When sulfur on Si sites in the tetragonal MoSi2(110) / Ta-terminated WC-type TaN(0001) coincidence interface (interfacial solute density of one atom per 0.71 nm², 4:9 surface cells in coincidence at 0.1°, TaN side strained by 2.8% and 2.5%) is calculated with RPBE (remark: not checked against measurements; an idealized interface, with no sites tried inside the TaN), the segregation energy at the most stable site, relative to a substitutional site in bulk MoSi2 (negative = favorable segregation) is -0.97 eV.
We ran r2SCAN meta-GGA on S substituting for Si at the coincidence interface of tetragonal MoSi2(110) with Ti-terminated TiN(111) (substituting on the most compressed Si site, one solute atom per 0.71 nm², matched at 4:9 surface cells, rotated by 0.1°, TiN strained by 0.9% and 0.6%) (remark: not checked against measurements; an idealized interface, with no sites tried inside the TiN) and found that its segregation energy E_seg (zero: solute substituting in bulk MoSi2, negative: bound) is -1.23 eV.
When S substituting for Si at the coincidence interface of tetragonal MoSi2(110) with Si-terminated 3C-SiC(111) (substitution at the most open Si site, coverage one solute per 0.71 nm², 4 and 9 surface cells matched, relative rotation 0.1°, SiC strained -2% and -2.3%) is calculated with r2SCAN meta-GGA (remark: not checked against measurements; an idealized interface, with no sites tried inside the SiC), the segregation energy E_seg (zero: solute substituting in bulk MoSi2, negative: bound) is -1.34 eV.
We ran r2SCAN meta-GGA on the Al_Mo substitutional defect at the (114) symmetric [1-10]-tilt grain boundary in C11b MoSi2 (solute on the most highly compressed Mo site, 0.81 nm² of boundary per solute atom) (remark: not checked against measurements) and found that its segregation energy E_seg (zero: solute substituting in bulk MoSi2, negative: bound) is -0.75 eV.
When Cl substituting for Mo at the metastable form of the coincidence interface of tetragonal MoSi2(110) with O-terminated α-quartz SiO2(0001) (solute on an Mo site 0.5 Å from the interface, one per 1.59 nm², 9:7 cell match, 19° rotation, SiO2 strain 4.4% and 4%) is calculated with r2SCAN meta-GGA (remark: not checked against measurements; an idealized interface, with no sites tried inside the SiO2; the partner has distorted; the clean interface may be only metastable; a lower, rearranged form isn't counted; the host has moments that may be an artifact; the solute relaxes over 1 Å off that site), the segregation energy E_seg (zero: solute substituting in bulk MoSi2, negative: bound) is -7.00 eV.
We ran r2SCAN meta-GGA on S substituting for Mo at the coincidence interface of tetragonal MoSi2(110) with N-terminated wurtzite AlN(000-1) (substituting on the most open Mo site, one solute atom per 0.71 nm², matched at 4:9 surface cells, rotated by 0.1°, AlN strained by -2.8% and -3.1%) (remark: not checked against measurements; an idealized interface, with no sites tried inside the AlN; the solute relaxes over 1 Å off that site) and found that its segregation energy E_seg (zero: solute substituting in bulk MoSi2, negative: bound) is -3.03 eV.
When Mo substituting for Si at the coincidence interface of tetragonal MoSi2(110) with β-Si3N4(0001) (substituting on the most open Si site, one antisite atom per 0.53 nm², matched at 3:1 surface cells, rotated by 29.9°, Si3N4 strained by 3.1% and 2.8%) is calculated with r2SCAN meta-GGA (remark: not checked against measurements; an idealized interface, with no sites tried inside the Si3N4; the antisite atom relaxes over 1 Å off that site), the segregation energy E_seg (zero: solute substituting in bulk MoSi2, negative: bound) is -2.67 eV.